First-principles data

Within DFT (r2SCAN), Sr5Ir2Zn5 (space group C2/m) is found to have a bulk modulus of 33 GPa. Y2SeF4 (space group R-3m) was studied in DFT (r2SCAN), where its bulk modulus equals 116 GPa. orthorhombic tungsten hexafluoride was studied in r2SCAN+rVV10, where its bulk modulus equals 15 GPa. LaSeS (space group P4/nmm, #129) was studied in DFT (r2SCAN), where its bulk modulus equals 78 GPa. Pt2RhTe6 (space group P-31m, #162) was studied in r2SCAN+rVV10, where its bulk modulus equals 60 GPa. Nd2As4O9 (space group P-1, #2) was studied in DFT (r2SCAN), where its bulk modulus equals 36 GPa. Hf2Hg (space group I4/mmm, #139) was studied in DFT (r2SCAN), where its bulk modulus equals 123 GPa. Within r2SCAN+rVV10, C26H26Cd2N4O10 (space group P-1, #2) is found to have a bulk modulus of 17 GPa. Within DFT (r2SCAN), La2Mg4PdCu (space group Amm2, #38) is found to have a bulk modulus of 52 GPa. HfNiPdZn (space group F-43m, #216) was studied in DFT (r2SCAN), where its bulk modulus equals 166 GPa. Within DFT (r2SCAN), Mg3IrCu2In3 (space group P-62m, #189) is found to have a bulk modulus of 80 GPa. Cs3TiCl6 (cesium hexachlorotitanate(III)) (space group C2/c, #15) was studied in r2SCAN+U+rVV10, where its bulk modulus equals 20 GPa. Within DFT (r2SCAN), V5Cr4Ru (space group P4/mmm, #123) is found to have a bulk modulus of 153 GPa. Ti3O5 (trititanium pentoxide) (space group P2/c, #13) was studied in r2SCAN+U, where its bulk modulus equals 193 GPa. LiCo2O4 (space group C2/c, #15) was studied in r2SCAN+U, where its bulk modulus equals 162 GPa. Within DFT (r2SCAN), Sr2IrZn3Ga4 (space group P-4m2, #115) is found to have a bulk modulus of 69 GPa. Within DFT (r2SCAN), Ca2AuZn3 (space group Cm, #8) is found to have a bulk modulus of 58 GPa. Zr2Pt2GaSb (space group I-42d, #122) was studied in DFT (r2SCAN), where its bulk modulus equals 146 GPa. Pd7Sn (space group Fm-3m, #225) was studied in DFT (r2SCAN), where its bulk modulus equals 176 GPa. MoRhPt2 (space group I-4m2) was studied in DFT (r2SCAN), where its bulk modulus equals 292 GPa. MgCoMnO4 (space group P2/m, #10) was studied in r2SCAN+U, where its bulk modulus equals 140 GPa. La2SiO5 (space group C2/c) was studied in DFT (r2SCAN), where its bulk modulus equals 62 GPa. Within DFT (r2SCAN), Y3Ga3Ge (space group Imm2, #44) is found to have a bulk modulus of 78 GPa. Y4Ni3MnO12 (space group P-1, #2) was studied in r2SCAN+U, where its bulk modulus equals 193 GPa. Within DFT (r2SCAN), CaCu4Ga (space group Cmmm, #65) is found to have a bulk modulus of 100 GPa. Within DFT (r2SCAN), SrPdGeSi2 (space group I4mm) is found to have a bulk modulus of 87 GPa. Within DFT (r2SCAN), TmAl3(BO3)4 (thulium aluminum borate) (space group R32, #155) is found to have a bulk modulus of 209 GPa. Within r2SCAN+U, CaFeTi(PO4)3 (space group R3c, #161) is found to have a bulk modulus of 135 GPa. Within DFT (r2SCAN), BaAgAu2In (space group I-4m2, #119) is found to have a bulk modulus of 63 GPa. Ag3GaAl2 (space group Pmmn, #59) was studied in DFT (r2SCAN), where its bulk modulus equals 97 GPa. Ag3Ga2AlSe6 (space group I-4, #82) was studied in DFT (r2SCAN), where its bulk modulus equals 58 GPa. C13H7Cl2FO2 (space group P21, #4) was studied in r2SCAN+rVV10, where its bulk modulus equals 12 GPa.